Calculated properties

| formula | symmetry | case | method | longest N–neighbour distance in the first coordination sphere [Å] | strain along the (010) plane normal [%] |
|---|---|---|---|---|---|
| GaAl3N4 | Pm | +1% biaxial strain in the (010) plane | DFT (PBEsol) | 1.970 | -0.600 |